Simulation summary

At the PBEsol level, TiMo$_2$SiC$_4$ (space group P3m1) shows a formation energy of 0.19 eV per atom.

At the PBEsol level, Sn on the Zr site (site 1 of 2) in Zr$_2$NbMo$_3$N$_6$ (space group P312) (substitution level 1/6) shows a substitution energy of 5.86 eV.

At the r²SCAN level, the (001) surface of CoPd$_2$Ni$_5$ (space group Immm) (film 22.5 angstroms in thickness) shows a density of states within about 0.2 eV of the Fermi level of 1.006 states/eV per atom, a spin polarisation near the Fermi level of -72.45 % and a largest spin moment on one atom of 2.054 μB.

At the r²SCAN level, the (110) surface of NbMo3 (space group Fm-3m) (11.2 Å film) (remark: doubtful) shows a density of states within about 0.2 eV of the Fermi level of 0.709 states/eV per atom.

At the HISS level, Rh$_2$NiAl (space group P4/mmm) shows a density of states within about 0.4 eV of the Fermi level of 0.541 states/eV per atom.

According to LDA, a neutral Mo vacancy (site 3 of 5) in WMo11 (space group Immm) (24-atom cell, Mo-rich) (remark: doubtful: it includes the strain energy of another functional's geometry) has a formation energy of 3.52 eV.

According to LDA, the (11-20) surface of CsReCl$_6$ (space group R-3) (film 14.0 angstroms in thickness) has a magnetic moment of 0.25 μB per atom.

According to SevenNet-0+D3(BJ) (machine-learned potential), BeZn$_3$Te$_4$ (space group I-42m) has a volume of 26.5 Å³ per atom.

At the r2SCAN-L level, the (001) surface of MgHgO$_2$ (space group C2/c) (film 10.7 angstroms in thickness) shows an ionization energy of 5.72 eV.

According to BLYP, a neutral I vacancy (site 1 of 2) in Y$_7$CoI$_{12}$ (space group R-3) (40-atom simulation cell) has a net spin moment of the cell of 1 μB and a largest spin moment on one atom of 0.331 μB.

According to PBEsol, a (110) film of CrTi2Te4 (about 7 Å thick (on the ordered crystal's own axes)) has a density of states within about 0.2 eV of the Fermi level of 0.685 states/eV per atom, a spin polarisation near the Fermi level of -14.99 % and a largest spin moment on one atom of 3.349 μB.

According to r²SCAN, Ga substituting for Al (site 6 of 6) in PtNiCu2Al6 (space group P3m1) (1 in 24) has a lattice constant a of 4.144 Å, a lattice constant c of 9.901 Å, a mean distance from the doped site to its 11 nearest neighbours of 2.750 Å and a change in volume per atom of 0.024 %.

At the PET-OMat-S (machine-learned potential) level, LaPdAuAg (space group R3m) (remark: without LO-TO splitting) shows a highest zone-center phonon of 156 cm⁻¹.

At the r²SCAN level, a (10-11) film of IrRh2In4 (about 8 Å thick (on the ordered crystal's own axes), with Pb for the outermost In) shows a work function of 4.22 eV.

According to r2SCAN+SOC, HfTiTe$_4$ (space group P2/m) has a density of states within about 0.4 eV of the Fermi level of 0.394 states/eV per atom.

At the optB88-vdW level, the (100) surface of La2Rh2In (space group P4/mbm) (7.6 Å film) (remark: doubtful: it includes the strain energy of another functional's geometry) shows a surface energy of 1.22 J/m².